Q: What does DFT-r2SCAN give for SbTe2 (C2/m)?
A: The atomic volume is 35 Å³/atom.

Q: What does DFT-PBE give for GdNi (Pm-3m)?
A: The maximum on-site magnetic moment is 6.97 Bohr magnetons, the saturation magnetization is 0.00 T, the absolute value of the spin polarization at EF is 0.0 % and the energy advantage of parallel spin alignment over the best alternative arrangement is -4.4 meV per magnetic atom.
In experiments on GdNi (Cmcm), the saturation moment per atom is 3.7 μB (bulk magnetization).

Q: What does DFT-r2SCAN give for antiperovskite MnFe3N?
A: The ρ is 7.00 g/cm3, the energy above the lowest-energy combination of other phases is 158 meV atom⁻¹, the atomization energy per atom is 4.48 eV per atom and the DOS at EF is 0.59 per eV per atom.

Q: What does r²SCAN+D4 give for AgScTh2Se6 (P21/c)?
A: The atomic volume is 25 Å³/atom.

Task: estimate the DFT-r2SCAN result for EuNi2As2 (I4/mmm).
Answer: bulk modulus 87 GPa

Q: What does r²SCAN+U give for KCo2F7 (C2/m)?
A: The ρ is 3.86 g/cm3 and the energy above the lowest-energy combination of other phases is 48 meV atom⁻¹.

Task: estimate the DFT-r2SCAN result for Co8S7 (Amm2).
Answer: maximum on-site magnetic moment 2.11 Bohr magnetons, saturation magnetization 0.00 T and energy advantage of parallel spin alignment over the best alternative arrangement -152.8 meV per magnetic atom

Q: What does DFT-r2SCAN give for Cs2PbO3 (Cmcm)?
A: The electronic part of the relative permittivity at the r²SCAN level is 3.73.